When the reaction HI(g) → I(surface) + 1/2 H2(g) on Ir(100) slab, initially bare, with I surface coverage of 3.4 atoms per square nanometre (1.18 nm² surface cell) is calculated with RPBE//r2SCAN+rVV10 (remark: r2SCAN+rVV10 missed its lab check), the mean energy change of the reaction on going from zero to this coverage is -1.64 eV.
When SiCl4 adsorbed on the Si-terminated (111) face of NiSi2 after preadsorption of 1.7 PF3 species per nm² (surface cell area 1.15 nm²) is calculated with rev-vdW-DF2 (remark: this method missed its lab check on clean surfaces), the binding energy to the surface (negative if bound) is -0.46 eV and the shift in adsorption energy vs. the clean surface (positive if weaker) is -0.05 eV.
We ran r²SCAN on a Zn atom (neighbours O at 1.93, 1.96, 2.00 and 2.02 Å; nearest metal Ga at 3.18 Å; 4.7 Å from the defect) at an O vacancy holding one H (charge 0; as H on metal; the missing O was bonded to 2 Ga and 1 Zn; nearest metals Zn at 1.7 Å, Ga at 2.1 Å, Ga at 2.5 Å, Ga at 3.0 Å and Ga at 3.2 Å) in amorphous gallium-zinc oxide (2:1 Ga:Zn) (remark: not checked against measurements; a learned potential made the glass; it may ionize in a larger cell; the isotropic part lacks core polarization; this form is never the stable one in HSE06) and found that its isotropic part of the ⁶⁷Zn hyperfine interaction is 13.5 MHz, its smallest-magnitude ⁶⁷Zn A-tensor principal component is 13.1 MHz, its intermediate-magnitude principal value of the ⁶⁷Zn hyperfine tensor is 13.2 MHz and its ⁶⁷Zn hyperfine coupling Azz (largest-magnitude principal value) is 14.3 MHz.
When a Zn atom (bonded to 4 O; 2.48 Å from the defect) at interstitial H (charge -1; as a hydroxyl; nearest metals Zn at 2.3 Å, Zn at 2.3 Å, Zn at 2.5 Å, Zn at 2.5 Å and In at 2.6 Å) in amorphous indium-zinc oxide (1:5 In:Zn) is calculated with r²SCAN (remark: such values missed their lab check; a learned potential made the glass; it may ionize in a larger cell; metals trap two of the electrons, and in HSE06 such forms are almost never as stable as charge +1; the sign means little, as η is near 1), the C_Q(⁶⁷Zn) is 17.0 MHz and the asymmetry parameter of the nuclear quadrupole interaction is 0.98.
We ran r2SCAN+rVV10 on one Re adatom on defective free-standing monolayer 1T-PtSe2 (one Pt vacancy) (landing site when arriving from above) and found that its Bader charge of Re is 0.60 e, its Hirshfeld moment on Re is 0.45 μ_B, its N↑ − N↓ is 1 μ_B, its shortest Re-Se distance is 2.29 Å and its shortest Re-Pt distance is 2.71 Å.
We ran r²SCAN on an O atom (bonded to 3 Ga and 1 Zn at 1.82 to 2.14 Å) in amorphous oxide with a metal composition of In:Ga:Zn = 1:4:1 (melt-quench model no. 5, without defects) (remark: such values missed their lab check; a learned potential made the glass) and found that its ¹⁷O quadrupole coupling constant (C_Q) is -3.15 MHz and its asymmetry parameter of the nuclear quadrupole interaction is 0.56.
When an O atom (bonded to 3 In; 3.16 Å from the defect) at interstitial H (charge -1; as a hydroxyl; nearest metals Zn at 2.5 Å, Zn at 2.5 Å, In at 2.6 Å, In at 2.9 Å and In at 3.1 Å) in amorphous In-Zn oxide (In:Zn = 1:1) is calculated with LAK on r2SCAN geometries (remark: such values missed their lab check; a learned potential made the glass; it may ionize in a larger cell; metals trap two of the electrons, and in HSE06 such forms are almost never as stable as charge +1; includes a lasting rearrangement of the glass), the ¹⁷O quadrupole coupling constant (C_Q) is 4.24 MHz.
When the gas-phase protolysis RuCp2 + PH3 → Ru(PH2)Cp + CpH is calculated with transition-state theory with Eckart tunneling on ωB97M-V//ωB97X-D3(BJ) (remark: this method missed its lab check on rates; another path may be far faster), the log₁₀ of the second-order rate constant (cm³ molecule⁻¹ s⁻¹) in the infinite-pressure limit at 100 °C is -42.6, the log₁₀ of the second-order rate constant (cm³ molecule⁻¹ s⁻¹) in the infinite-pressure limit at 200 °C is -36.1, the log₁₀ of the second-order rate constant (cm³ molecule⁻¹ s⁻¹) in the infinite-pressure limit at 300 °C is -32.0 and the log₁₀ of the second-order rate constant (cm³ molecule⁻¹ s⁻¹) in the infinite-pressure limit at 400 °C is -29.0.